* Nb3Mo [Fm-3m, no. 225]: DFT-r2SCAN shear modulus 28 GPa, Young's modulus of elasticity 79 GPa
* Sr2CdO2Cl2 [C2/m]: HSE06, on the structure from HSEsol ion-clamped dielectric constant from the HSE06 hybrid functional 3.19
* BaCu2SiS4 [I222, no. 23]: DFT-HSE06 V/N 22.6 Å^3/atom
* Ni3RhZn4 [Pmmm, no. 47]: isotropic Eliashberg theory in r²SCAN r2SCAN-based isotropic Migdal–Eliashberg critical temperature corrected for spin-orbit interaction where applicable 0.0 K